First-principles data

HSE06 on r2SCAN geometries gives slip by 1/6[11-2] on (111) in BN (F-43m) (in the glide set) (remark: not checked against measurements) an unstable stacking energy, atoms relaxed only perpendicular to the fault plane of 3695 mJ/m² and a generalised stacking fault energy at complete slip, with relaxation restricted to the normal direction of 209 mJ/m².
PBEsol on r2SCAN geometries predicts that 1/2[1-10](111) slip in InSb (F-43m, no. 216) (glide-set plane) (remark: not checked against measurements) has a γ_usf, relaxed parallel as well as perpendicular to the slip plane of 887 mJ/m².
HSE06 on r2SCAN geometries predicts that 1/2[1-10](111) slip in BeTe (F-43m, no. 216) (shuffle-set slip) (remark: not checked against measurements) has an unstable stacking energy, atoms relaxed only perpendicular to the fault plane of 1219 mJ/m².
HSE06 on r2SCAN geometries predicts that 1/3[-12-10](10-10) slip in OZn (P6_3mc, no. 186) (slip between atomic layers 1.85 Å apart, 2% in-plane biaxial tension) (remark: not checked against measurements) has an unstable stacking energy, atoms relaxed only perpendicular to the fault plane of 1341 mJ/m².
RPBE on r2SCAN geometries predicts that slip by 1/2[1-11] on (110) in Nb (Im-3m) (under 2% tensile biaxial strain in the plane) (remark: not checked against measurements) has an unstable stacking energy, atoms relaxed only perpendicular to the fault plane of 680 mJ/m².
PBEsol on r2SCAN geometries gives 1/3[1-100](0001) slip in Os (P6_3/mmc, no. 194) (ε_zz = +3% (z ∥ plane normal), enthalpy at the corresponding fixed σ_zz) (remark: not checked against measurements) an unstable stacking energy, atoms relaxed only perpendicular to the fault plane of 1036 mJ/m² and a generalised stacking fault energy at complete slip, with relaxation restricted to the normal direction of 598 mJ/m².
RPBE on r2SCAN geometries predicts that slip by [001] on (110) in RuAl (Pm-3m) (under 3% compressive strain along the plane's normal, counting the work against that constant stress) (remark: not checked against measurements) has an unstable stacking energy, atoms relaxed only perpendicular to the fault plane of 1421 mJ/m².
PBEsol on r2SCAN geometries predicts that 1/2[1-10](111) slip in SeZn (F-43m, no. 216) (shuffle-set slip, 10×10²⁰ conduction electrons per cubic centimeter) (remark: not checked against measurements) has an unstable stacking energy, atoms relaxed only perpendicular to the fault plane of 666 mJ/m².
r2SCAN predicts that 1/3[11-20](0001) slip in CW (P-6m2, no. 187) (remark: not checked against measurements) has a γ_usf, relaxed parallel as well as perpendicular to the slip plane of 2961 mJ/m² and a normalized displacement at the GSFE curve maximum, with sideways relaxation also allowed of 0.32.
PBEsol on r2SCAN geometries gives slip by [0001] on (01-10) in MoP (P-6m2) (remark: not checked against measurements) an unstable stacking energy, atoms relaxed only perpendicular to the fault plane of 2132 mJ/m².
HSE06 on r2SCAN geometries predicts that 1/2[1-10](111) slip in CSi (F-43m, no. 216) (shuffle-set slip, 2×10²⁰ conduction electrons per cubic centimeter) (remark: not checked against measurements) has an unstable stacking energy, atoms relaxed only perpendicular to the fault plane of 4218 mJ/m².
PBEsol on r2SCAN geometries predicts that 1/3[2-1-10](0001) slip in AsIn (P6_3mc, no. 186) (shuffle-set slip) (remark: not checked against measurements) has a γ_usf, relaxed parallel as well as perpendicular to the slip plane of 670 mJ/m².
PBEsol on r2SCAN geometries predicts that 1/3[2-1-10](0001) slip in Zr (P6_3/mmc, no. 194) (remark: not checked against measurements) has an unstable stacking energy, atoms relaxed only perpendicular to the fault plane of 449 mJ/m².
r2SCAN predicts that 1/3[-12-10](10-10) slip in Ti (P6_3/mmc, no. 194) (biaxially compressed by 2% in the plane) (remark: not checked against measurements; this method probably overstates the magnetism; the true top may lie between two points) has an unstable stacking energy, atoms relaxed only perpendicular to the fault plane of 199 mJ/m², a normalized displacement at the GSFE curve maximum, with atoms relaxed only normal to the fault plane of 0.3 and an ideal shear strength (atoms relaxed only normal to the slip plane) of 3.99 GPa.
RPBE on r2SCAN geometries predicts that 1/3[-1-123](11-22) slip in Sc (P6_3/mmc, no. 194) (remark: not checked against measurements) has a γ_usf, relaxed parallel as well as perpendicular to the slip plane of 643 mJ/m².
r2SCAN gives 1/3[-12-10](10-10) slip in InN (P6_3mc, no. 186) (slip between the closely spaced atomic planes, d = 1.02 Å) (remark: not checked against measurements) a γ_usf, relaxed parallel as well as perpendicular to the slip plane of 2167 mJ/m² and a normalized displacement at the GSFE curve maximum, with sideways relaxation also allowed of 0.5.